Calculated properties

[MS1] In5AlP2As4 (P3m1), neutral P vacancy (next to 4 In), 48-atom cell (remark: doubtful: the moment doesn't fit the electron count, so bands are partly filled on this k-mesh): total spin moment ms of the cell = 0.556 μB, largest single-site spin moment (m_max) = 0.050 μB
[TPSS] La2W2O9 (P-1), Cd substituting for La (site 2 of 2), 1 in 4: total spin moment ms of the cell = 0.999 μB, largest single-site spin moment (m_max) = 0.402 μB